Calculated properties

Formula, Symmetry, experiment, Method, Result
Gd1 Ge2 Pd2, I4/mmm, -, DFT (r2SCAN), modulus of rigidity 40.9 GPa; Young's modulus 110 GPa; ν 0.35; mass density 9.31 g/cm^3; incompressibility K 120 GPa; A_U 0.38
F6 O2 Sb1 V1, P1̄, -, r2SCAN+rVV10, K/G 1.15; v_l 2.97 km s⁻¹; v_t 1.89 km s⁻¹; mean sound velocity v_m 2.07 km s⁻¹; characteristic Debye temperature Θ 264 K; κ_min 0.68 W/mK
Lu1 Ni1 Rb1 S3, P2₁/m, -, hybrid DFT (HSE06), calculated VBM–CBM gap 1.65 eV
Co2 Sb1 Sc5, I4/mcm, -, DFT (r2SCAN), E_f -0.42 eV atom⁻¹
Ba1 Cr1 F6 In1, P3m1, -, r2SCAN+U, V_zz(Ba) -1.84 ×10²¹ V/m²; Ba quadrupolar asymmetry parameter η_Q 0.00; size of the Ba NMR quadrupolar coupling C_Q 10.5 MHz; highest-frequency Ba NQR line 5.24 MHz; V_zz(In) -0.88 ×10²¹ V/m²; In quadrupolar asymmetry parameter η_Q 0.00
Al1 Ca1 Pd2, Pmmn, -, DFT (r2SCAN), average Bader volume per Ca atom 14.4 Å^3; average Bader volume per Pd atom 27.5 Å^3; average Bader volume per Al atom 10.7 Å^3
BaMgPtGe2, I-4m2, -, DFT (r2SCAN), R(450 nm) 46 %; R(550 nm) 49 %; R(633 nm) 44 %; R(650 nm) 44 %
H4 Pb1 Se1, Cmcm, -, r2SCAN+rVV10, E_f -0.16 eV atom⁻¹
I7 O1 V3, P3m1, -, r2SCAN+U+rVV10, E above hull 123 meV atom⁻¹; mass density 5.16 g/cm^3; heat of formation with spin-orbit effects included -0.745 eV atom⁻¹
O1 Zr4, Cmce, -, DFT (r2SCAN), stiffness matrix element C44 63.1 GPa; stiffness matrix element C55 70.4 GPa; stiffness matrix element C66 32.5 GPa
ordered VFe₂Ge₀.₅Si₀.₅, P4/mmm, -, DFT (r2SCAN), electronic density of states at the Fermi level N(E_F) 0.35 per eV per atom
La3GeTe2, Immm, -, r2SCAN+rVV10, average La Bader charge 1.55 e; average Ge Bader charge -1.91 e; average Te Bader charge -1.37 e
Cl6 Li1 Re1 Tl1, P3̄1c, -, r2SCAN+rVV10, hole effective mass m_h* in the (001) plane 4.3 m₀; hole eff. mass (c direction) 3.3 m₀
Np1 Rb4 S8 Sm3, R3̄m, -, r2SCAN+rVV10 shifted to the HSE06 gap, n_o(589 nm) 2.52; c-axis refractive index at 589 nm 2.15
S3 Sc2 Sr1, P3̄m1, -, DFT (r2SCAN), unscreened Drude plasma frequency ħω_p 3.22 eV; minimum unscreened plasma energy over polarizations 1.46 eV; lowest bulk plasmon energy 2.28 eV; width of the transparent region above the plasmon frequency 1.78 eV; plasmonic quality factor −ε_1/ε_2 at 633 nm 1.7; α_s (opaque sample) 44 %
Co1 Mn1 Si1, P6̄2m, "Co1 Mn1 Si1 (TiNiSi type, Pnma): ordered moment 2.6 μB (for Mn), ordered moment 0.9 μB (for Co)", DFT (r2SCAN), local magnetic moment on Mn 3.32 μB; local magnetic moment on Co 1.15 μB
Ca2 Cr1 O6 Ti1, P2₁/c, -, r2SCAN+U, stiffness matrix element C44 122 GPa; stiffness matrix element C55 114 GPa; stiffness matrix element C66 110 GPa; stiffness matrix element C15 -5.7 GPa; stiffness matrix element C25 1.5 GPa; stiffness matrix element C35 0.2 GPa
C₁₄H₁₈Cl₂N₂S₂, P2₁/c, -, r2SCAN+rVV10 shifted to the HSE06 gap, "E_onset (direct absorption, α = 1/μm) 3.50 eV; calculated absorption onset energy minus bandgap 0.30 eV; E_onset (direct absorption, α = 10/μm) 4.06 eV; absorption coefficient at 589 nm from direct transitions 0.00 per μm; ideal PCE at 0.5 μm absorber thickness (direct transitions only) 1.6 %"
Ge2 La5 Si1, I4/mcm, -, DFT (r2SCAN), shortest Ge–Ge distance 2.77 Å; La–Ge nearest-neighbor distance 3.13 Å; La–Si nearest-neighbor distance 3.31 Å
Ga5 Ni2 Sc4, P2/m, -, DFT (r2SCAN), V_zz(Ni) 6.88 ×10²¹ V/m²; Ni quadrupolar asymmetry parameter η_Q 0.37; size of the Ni NMR quadrupolar coupling C_Q 26.9 MHz; highest-frequency Ni NQR line 13.8 MHz
Ni1 Rh2 Te4, C2/m, -, DFT (r2SCAN), average Ni Bader charge 0.22 e; average Rh Bader charge -0.19 e; average Te Bader charge 0.04 e
Ge4 La2 Ni1 Zn3, P4̄m2, -, DFT (r2SCAN), ħω_p 4.27 eV; square root of the mean-square Fermi velocity 6.31 ×10⁵ m/s; product of resistivity and mean free path 19.3 ×10⁻¹⁶ Ω m²; lowest plasma frequency ω_p 2.31 eV; maximum plasma energy ħω_p 4.96 eV; resistivity–mean free path product along the best axis 15.0 ×10⁻¹⁶ Ω m²
KNaY2Cl8, P2/m, -, hybrid DFT (HSE06), calculated minimum direct band gap 5.59 eV; calculated band-gap energy (incl. SOC) 5.56 eV
Cl6 Cr1 Rb1 Sr1, P3̄1c, -, r2SCAN+U+rVV10, m*_DOS (electrons) 15 m₀; conduction band effective density of states N_c at 300 K 1.4e+21 per cm³; ΔE to next CB (same spin) 0.00 eV; separation between the spin-up and spin-down conduction band minima 1.33 eV; effective mass of holes 10 m₀; m_dh* 11 m₀